K₂ZnS₂ (Ibam, orthorhombic)
functional: DFT-r2SCAN
self-trapped hole (STH) binding energy: 0.28 eV
STH level depth: 1.05 eV

zavaritskite (BiOF) (P4/nmm, tetragonal)
functional: DFT-r2SCAN
self-trapped hole (STH) binding energy: 0.42 eV
STH level depth: 1.43 eV

Li12Nb4O15(O2) (Cm)
functional: DFT-r2SCAN
self-trapped hole (STH) binding energy: 1.32 eV
STH level depth: 2.78 eV

CaPbW2O8 (I-4)
functional: DFT-r2SCAN
self-trapped hole (STH) binding energy: 0.33 eV
STH level depth: 1.10 eV

CaAs₂O₆ (C2/c, monoclinic)
functional: DFT-r2SCAN
self-trapped hole (STH) binding energy: 1.04 eV
STH level depth: 2.66 eV
energy level above the VBM of a hole self-trapped on O: 2.66 eV

KTeO3F (P21/c)
functional: r2SCAN+rVV10
self-trapped hole (STH) binding energy: 1.23 eV
STH level depth: 2.68 eV

KYO2 (R-3m)
functional: DFT-r2SCAN
self-trapped hole (STH) binding energy: 0.51 eV
STH level depth: 1.48 eV

Dy₃SbO₆ (I2₁3, cubic)
functional: DFT-r2SCAN
self-trapped hole (STH) binding energy: 0.87 eV
STH level depth: 2.00 eV

Zn₂SiO₄-II
functional: DFT-r2SCAN
self-trapped hole (STH) binding energy: 0.47 eV
STH level depth: 1.42 eV

CuAlCl₄ (P-42c, tetragonal)
functional: r2SCAN+rVV10
self-trapped hole (STH) binding energy: 0.19 eV
STH level depth: 0.51 eV

rhombohedral Ba₂BiTaO₆
functional: DFT-r2SCAN
self-trapped hole (STH) binding energy: 0.31 eV
STH level depth: 1.21 eV

Dy₄O₅S (P-3m1, trigonal)
functional: DFT-r2SCAN
remark: no self-trapped carrier was found
self-trapped hole (STH) binding energy: 0.00 eV

Lu₈Si₄O₁₉(O₂) (P1, triclinic)
functional: DFT-r2SCAN
self-trapped hole (STH) binding energy: 1.34 eV
STH level depth: 3.01 eV
energy level above the VBM of a hole self-trapped on O: 3.01 eV

monoclinic Ga₂S₃ (Cc, monoclinic)
functional: r2SCAN+rVV10
self-trapped hole (STH) binding energy: 0.07 eV
STH level depth: 0.60 eV

KSiH₃S (P2₁/c, monoclinic)
functional: r2SCAN+rVV10
self-trapped hole (STH) binding energy: 0.27 eV
STH level depth: 0.93 eV

NASICON-type NaSn₂(PO₄)₃ (R-3, rhombohedral)
functional: DFT-r2SCAN
self-trapped hole (STH) binding energy: 0.99 eV
STH level depth: 2.40 eV
energy level above the VBM of a hole self-trapped on O: 2.40 eV

β-K2SO4-type Tl₂SeO₄
functional: DFT-r2SCAN
self-trapped hole (STH) binding energy: 0.89 eV
STH level depth: 2.07 eV

S₄O₁₁ (P1, triclinic)
functional: r2SCAN+rVV10
self-trapped hole (STH) binding energy: 1.32 eV
STH level depth: 2.89 eV

Zn₂NHF₂ (Cc, monoclinic)
functional: DFT-r2SCAN
self-trapped hole (STH) binding energy: 0.67 eV
STH level depth: 1.63 eV

CO₂-I
functional: r2SCAN+rVV10
self-trapped hole (STH) binding energy: 0.04 eV
STH level depth: 0.55 eV

Li2CN2 (I4/mmm)
functional: DFT-r2SCAN
self-trapped hole (STH) binding energy: 0.26 eV
STH level depth: 1.13 eV

CaCu₂HfO₄ (Pnnm, orthorhombic)
functional: DFT-r2SCAN
self-trapped hole (STH) binding energy: 0.19 eV
STH level depth: 0.51 eV

CaO (P6₃/mmc, hexagonal)
functional: DFT-r2SCAN
self-trapped hole (STH) binding energy: 0.39 eV
STH level depth: 1.53 eV

KTeOF5 (P1)
functional: r2SCAN+rVV10
self-trapped hole (STH) binding energy: 1.40 eV
STH level depth: 2.93 eV

La₂Si₂O₇ (C2/m, monoclinic)
functional: DFT-r2SCAN
self-trapped hole (STH) binding energy: 0.87 eV
STH level depth: 2.27 eV
energy level above the VBM of a hole self-trapped on O: 2.27 eV

β-Lu₂Si₂O₇
functional: DFT-r2SCAN
self-trapped hole (STH) binding energy: 0.83 eV
STH level depth: 2.26 eV
energy level above the VBM of a hole self-trapped on O: 2.26 eV

NaSc₈(NH)(NH₂)₃F₂₀ (Pm, monoclinic)
functional: DFT-r2SCAN
self-trapped hole (STH) binding energy: 1.52 eV
STH level depth: 3.02 eV

scheelite-type RbReO₄
functional: DFT-r2SCAN
self-trapped hole (STH) binding energy: 0.73 eV
STH level depth: 2.16 eV

BIBO (BiB₃O₆)
functional: DFT-r2SCAN
self-trapped hole (STH) binding energy: 0.52 eV
STH level depth: 2.01 eV

LBO (LiB₃O₅)
functional: DFT-r2SCAN
self-trapped hole (STH) binding energy: 0.84 eV
STH level depth: 2.51 eV

TlIn₂F₇ (C2/m, monoclinic)
functional: r2SCAN+rVV10
self-trapped hole (STH) binding energy: 1.18 eV
STH level depth: 2.60 eV

Zn₅O₄F₂ (Pnnm, orthorhombic)
functional: DFT-r2SCAN
remark: no self-trapped carrier was found
self-trapped hole (STH) binding energy: 0.00 eV